Computed values

an antiparallel ZrSe2 bilayer undergoing an interlayer translation from the AbC AcB to the AbC BaC registry (vertical pressure P_z = 2 GPa, site labels in bottom-up order, uppercase anions) was studied in optB86b-vdW (remark: the same calculation in r2SCAN+rVV10 missed its lab check; sensitive to the choice of valence shells), where its width of a shear domain wall (Frenkel-Kontorova model) equals 3.16 nm.

Within HSE06 ΔSCF, a Si atom (bonded to 4 Si at 2.35 to 2.36 Å; 2.5 Å from the defect's centre; 8.4 Å into the Si from the interface) at interstitial H (charge -1; 8.2 Å into the Si from the interface) in a stack of SiO2 layer on the (110) surface of silicon (remark: atoms' shifts narrowly missed their lab check; one small model of the interface; the frozen core made Si's shifts 12% too large in test molecules) is found to have a core-level Si 2p binding-energy shift (relative to the same atom without the defect) of -0.38 eV.

Within transition-state theory on rev-vdW-DF2//r2SCAN+rVV10, the reaction Hf(OiPr)4 → Hf(OiPr)3* + OiPr* (Hf(OiPr)4 = tetraisopropoxohafnium) on w-CoO(0001) with a bridging OH density of 5.7 × 10¹⁴ cm⁻² (Co native oxide model) (1.40 nm² slab cell, gas phase at 10 Pa) (remark: this method missed its lab check on sticking probabilities; includes a rearrangement of the surface; the product can fall back, so it assumes a further step that takes 1 s; the saddle may be that of another motion; this method nearly closes the oxide's gap; with estimated vibrations) is found to have a log10 of the net rate per site in s⁻¹, ignoring competing reactions (150 °C) of -2.7, a log10 of the net rate per site in s⁻¹, ignoring competing reactions (250 °C) of -2.1, a log10 of the net rate per site in s⁻¹, ignoring competing reactions (350 °C) of -1.9 and a log10 of the net rate per site in s⁻¹, ignoring competing reactions (450 °C) of -3.6.

Within LAK on r2SCAN geometries, a Ga atom (bonded to 4 O; 3.90 Å from the defect) at an O vacancy holding one H (charge -1; as H on metal; the missing O was bonded to 1 In, 1 Ga and 1 Zn; nearest metals Zn at 1.8 Å, In at 2.4 Å, Ga at 2.8 Å, In at 2.9 Å and Zn at 3.0 Å) in low-density a-InGaZnO4 (ρ = 5.53 g/cm³) (remark: such values missed their lab check; a learned potential made the glass; metals trap two of the electrons, and in HSE06 such forms are almost never as stable as charge +1; includes a lasting rearrangement of the glass) is found to have a quadrupole coupling C_Q of ⁷¹Ga of -20.0 MHz.

Hf0.5Zr0.5O2 in space group Pca2₁ (No. 29) ((001) film, in-plane biaxial strain -3%, a single quasi-random Hf16Zr16O64 configuration, best (lowest) unconstrained path found for reversing P in 32 f.u.) was studied in r2SCAN+rVV10, where its volume per cation site (at the transition state) equals 32.31 Å³ and its theoretical band gap (at the transition state) equals 4.55 eV.

The reaction [C5H7O2]* + HfCl4 → Cl* + [C5H7O2]HfCl3* at a full inhibitor layer of acetylacetone (enol) (bound by Hacac + OH* → C5H7O2* + H2O; 3.3 per nm²) on a-HfO2 with a surface OH coverage of 6.7 per nm² (1.19 nm² slab cell, gas phase at 10 Pa) was studied in transition-state theory on r2SCAN+rVV10 (remark: not checked against measurements; from a constrained structure, not a true saddle; in the adsorbed product the ligand only bridges to the surface; one patch of a glass that a learned potential made; the product can fall back, so it assumes a further step that takes 1 s; the top may be a constrained point on the way into the layer; with estimated vibrations), where its log10 of the net rate per site in s⁻¹, ignoring competing reactions (150 °C) equals 3.4, its log10 of the net rate per site in s⁻¹, ignoring competing reactions (250 °C) equals 2.1 and its log10 of the net rate per site in s⁻¹, ignoring competing reactions (350 °C) equals -0.5.

A Mn-for-Si substitution in β-Si3N4 (total magnetization (μB): 2 for q = +1, 3 for q = 0) was studied in HISS + one-dimensional multiphonon theory with HSE06 coupling (remark: such values missed their lab check badly, and real capture can be far faster), where its direct multiphonon capture cross-section at 300 K (hole capture at charge 0) equals 5.7e-15 cm².

Within ωB97M-V//ωB97X-D3(BJ), the gas-phase dissociation CH2=CMeCOOMe⁺ → CH3C(CH2)CO⁺ + OCH3 (parent molecule: methyl methacrylate) (remark: not checked against measurements) is found to have a dissociation energy at 0 K of 1.42 eV.

Within HISS, O-deficient site (V_O) with added H close to the a-SiO2/a-InGaZnO4 interface (5.6 Å from interface 1 on the amorphous SiO2 side) (remark: one site in one model; one charge is only metastable; the passivant doesn't stay bonded at the defect; an unsure charge correction; its depth differs with its charge; the same calculation in HSE06 missed its lab check) is found to have a transition level above valence band of amorphous InGaZnO4 (+3/+2) of 4.05 eV.

Within scalar-relativistic r2SCAN, an isolated neutral Ca–Zr atom pair (collision: head-on, energy: CM frame, electronic state: lowest found) (remark: not checked against measurements) is found to have a distance of closest approach (at 300 eV) of 0.814 Å, a distance of closest approach (at 1000 eV) of 0.564 Å and a distance of closest approach (at 3000 eV) of 0.3862 Å.

Within DFT (PBEsol), C15 LuRh2 (Fd-3m) (r2SCAN structure) is found to have a mean Fermi velocity of 4.29 ×10⁵ m/s.

C2H6 on (131)-oriented C54 TiSi2 with a mixed Si/Ti terminating layer (crystal axes chosen so that a < b < c) was studied in optB88-vdW//rev-vdW-DF2 (remark: the same calculation in rev-vdW-DF2 missed its lab check on binding energies), where its harmonic free energy of adsorption at 10 Pa (200 °C) equals 0.45 eV, its harmonic free energy of adsorption at 10 Pa (300 °C) equals 0.66 eV and its harmonic free energy of adsorption at 10 Pa (400 °C) equals 0.86 eV.

Within transition-state theory on HSE06-D3(BJ)//r2SCAN+rVV10 with a CCSD(T) cluster correction, the etch step (*Si)2GeCl2 + Cl2(g) → (*Si)GeCl3 + *SiCl (Cl2 breaking the Ge-Si back bond; once the site has reacted with 1 Cl2; Ge in place of the reacting Si atom) on (2×1) Si(100) with Cl on every dimer atom, one each (periodic surface cell, 1.18 nm² in area) (remark: r2SCAN+rVV10 missed its lab check on barriers; a lower path may exist; includes the strain of a crowded layer) is found to have a log10 of the rate of crossing the barrier in s⁻¹ (from the gas at 1 Torr, per free site, 25 °C) of -10.7, a log10 of the rate of crossing the barrier in s⁻¹ (from the gas at 1 Torr, per free site, 250 °C) of -5.1, a log10 of the rate of crossing the barrier in s⁻¹ (from the gas at 1 Torr, per free site, 600 °C) of -2.1, a log10 of the rate constant of crossing the barrier in s⁻¹ (from the adsorbed state, 25 °C) of -3.5 and a log10 of the rate constant of crossing the barrier in s⁻¹ (from the adsorbed state, 250 °C) of 2.9.

the gas-phase dissociative electron attachment e⁻ + Hf(MeCp)Me → HfMe⁻ + MeCp was studied in B2GP-PLYP-D3(BJ)//ωB97X-D3(BJ) (remark: not checked against measurements), where its thermochemical threshold energy at 0 K equals 4.39 eV.

Within DD-RSH-CAM, the O interstitial in AlSb (remark: a lower state may be missing; spin-orbit coupling matters here, and is left out; may be too deep; a charge may not be stable; a less sure level; this method missed its lab check) is found to have a transition level above valence band (0/-1) of 0.64 eV, a transition level below conduction band (0/-1) of 1.15 eV, a transition level above valence band (-1/-2) of 0.65 eV and a transition level below conduction band (-1/-2) of 1.14 eV.

Within rev-vdW-DF2//r2SCAN+rVV10, the reaction MoO2Br* + H2 → MoHOBr(OH)* on methyl-terminated amorphous SiO2 (model SiOCH, 2.8 Si-CH3 nm⁻² and 1.4 OH nm⁻²) with MoO2Br2 chemisorbed via O-H* + MoO2Br2 → O-MoO2Br* + HBr (1.45 nm² of surface per supercell) (remark: not checked against measurements; one patch of a glass that a learned potential made; the slab may have a lower form) is found to have an activation barrier (from the adsorbed state) of 1.63 eV, a transition-state energy (relative to the separated reactants) of 1.57 eV and a reaction energy (from the separated reactants to the adsorbed products) of 0.61 eV.